We ran HSE06 hybrid DFT on KNaCaO2 (P-3m1, trigonal) and found that its calculated band gap Eg is 0.26 eV.
We ran r2SCAN meta-GGA on V2Mo3O14 (P21/m) and found that its K0 is 90 GPa.
When MgCdSi2As4 (I-4, tetragonal) is calculated with HSE06 hybrid DFT, the ΔEf is -0.29 eV per atom.
When SrZnAs2 (P21/m) is calculated with r2SCAN+rVV10, the crystallographic density Dx is 5.48 g/cm^3, the signed distance to the hull of all other phases (positive above) is 9 meV/atom and the crystal binding energy relative to isolated atoms is 3.29 eV per atom.
When MgZnO2 (Pmmn) is calculated with r2SCAN meta-GGA, the crystallographic density Dx is 5.29 g/cm^3 and the signed distance to the hull of all other phases (positive above) is 48 meV/atom.
When a (100)-oriented RbAgZrTe2S surface (P21/m, monoclinic) is calculated with r2SCAN meta-GGA, the surface energy is 0.31 J m⁻².
When CsInAs (Immm, orthorhombic) is calculated with r2SCAN+rVV10, the crystallographic density Dx is 4.70 g/cm^3, the signed distance to the hull of all other phases (positive above) is 113 meV/atom and the crystal binding energy relative to isolated atoms is 2.64 eV per atom.
We ran r2SCAN meta-GGA on Ir2Ga (Pmma) and found that its G-modulus is 117 GPa and its Young modulus is 308 GPa.
We ran r2SCAN meta-GGA on RbTh2(AsO4)3 (C2/c) and found that its crystallographic density Dx is 6.03 g/cm^3, its signed distance to the hull of all other phases (positive above) is -42 meV/atom and its crystal binding energy relative to isolated atoms is 5.52 eV per atom.
When Ra9Sn4O16(O2) (P4/m) is calculated with r2SCAN meta-GGA, the magnetic moment is 0.00 μB per atom.
When the (01-18) surface of Dy2Mg2NiCuBi4 (R3m) is calculated with r2SCAN meta-GGA (remark: on the second side of (01−18), next to Dy and Ni), the r2SCAN dissociative adsorption energy of H2 (adjacent fragments) is -0.66 eV.
When Th3AsN3 (R-3, rhombohedral) is calculated with r2SCAN meta-GGA, the ΔEf is -1.82 eV per atom.